Calculated properties

We ran HSE06 hybrid DFT on Zn_Sn–Sb_Sn in rutile stannic oxide (charge 0, spin 1/2, about Cs symmetry, nucleus: Sb with 6 O at 1.94 to 2.03 Å, part of the defect, 4.99 Å from the atom with the most spin) (remark: the isotropic part lacks core polarization) and found that its principal ¹²¹Sb hyperfine value (smallest in size) is 0.15 MHz, its principal ¹²¹Sb hyperfine value (middle in size) is 0.20 MHz and its principal ¹²¹Sb hyperfine value (largest in size) is 0.63 MHz.